Simulation summary

[r2SCAN+rVV10] ZnCa2P2 (Cmc21, No. 36): G = 39 GPa, Young's modulus of elasticity = 96 GPa